Calculations on PtGa₂Br₈ [C2/m, monoclinic] with r2SCAN+rVV10 yield a first-neighbor distance r(Ga–Br) of 2.27 Å and a first-neighbor distance r(Pt–Br) of 2.44 Å.